Calculated properties

rev-vdW-DF2 predicts that rhombohedral Al4C3 has an energy of formation of -0.18 eV per atom. As measured, it has a formation enthalpy of -51.6 kcal/mol (298 K).
r2SCAN+rVV10 predicts that Co1 Sc2 Sn6 (space group Cmmm) has an energy of formation of -0.34 eV per atom.